First-principles data

formula; symmetry; functional; result
PtSc₃C₄; Immm; r2SCAN; "imaginary part of the interband dielectric function at 0.5 eV 23; imaginary part of the interband dielectric function at 0.75 eV 14; imaginary part of the interband dielectric function at 1 eV 18; imaginary part of the interband dielectric function at 1.25 eV 17; imaginary part of the interband dielectric function at 1.5 eV 15; imaginary part of the interband dielectric function at 2 eV 16"
AlIr₄Sc₅; P4/mmm; r2SCAN; "imaginary part of the interband dielectric function at 3 eV 9.5; imaginary part of the interband dielectric function at 5 eV 18"
Ti₄P₃; I4̄3d; r2SCAN; "imaginary part of the interband dielectric function at 3 eV 13; imaginary part of the interband dielectric function at 5 eV 12"
Bi₂CaO₅; Cmcm; r2SCAN; "imaginary part of the interband dielectric function at 3 eV 1.8; imaginary part of the interband dielectric function at 5 eV 2.8"
In6Ga5Sn; C2/m; r2SCAN; "imaginary part of the interband dielectric function at 0.5 eV 163; imaginary part of the interband dielectric function at 0.75 eV 80; imaginary part of the interband dielectric function at 1 eV 56; imaginary part of the interband dielectric function at 1.25 eV 49; imaginary part of the interband dielectric function at 1.5 eV 42; imaginary part of the interband dielectric function at 2 eV 25"
Sc4NiIrCu2; R-3m; r2SCAN; "imaginary part of the interband dielectric function at 3 eV 7.6; imaginary part of the interband dielectric function at 5 eV 9.9"
ZnPd₄Mg₅; P4/mmm; r2SCAN; "imaginary part of the interband dielectric function at 0.5 eV 74; imaginary part of the interband dielectric function at 0.75 eV 51; imaginary part of the interband dielectric function at 1 eV 28; imaginary part of the interband dielectric function at 1.25 eV 23; imaginary part of the interband dielectric function at 1.5 eV 14; imaginary part of the interband dielectric function at 2 eV 9.9"
AcPtSn2; Cmcm; r2SCAN; "imaginary part of the interband dielectric function at 3 eV 14; imaginary part of the interband dielectric function at 5 eV 7.5"
InAg₂Ca; P6₃/mmc; r2SCAN; "imaginary part of the interband dielectric function at 3 eV 7.6; imaginary part of the interband dielectric function at 5 eV 4.7"
Al₄Ni₅Sc; P4/mmm; r2SCAN; "imaginary part of the interband dielectric function at 0.5 eV 40; imaginary part of the interband dielectric function at 0.75 eV 38; imaginary part of the interband dielectric function at 1 eV 21; imaginary part of the interband dielectric function at 1.25 eV 12; imaginary part of the interband dielectric function at 1.5 eV 9.1; imaginary part of the interband dielectric function at 2 eV 8.6"
GaAgLa₂; P4/mmm; r2SCAN; "imaginary part of the interband dielectric function at 0.5 eV 37; imaginary part of the interband dielectric function at 0.75 eV 42; imaginary part of the interband dielectric function at 1 eV 40; imaginary part of the interband dielectric function at 1.25 eV 43; imaginary part of the interband dielectric function at 1.5 eV 27; imaginary part of the interband dielectric function at 2 eV 20"
Ga2Sn; P63/mmc; r2SCAN; "imaginary part of the interband dielectric function at 3 eV 4.1; imaginary part of the interband dielectric function at 5 eV 0.96"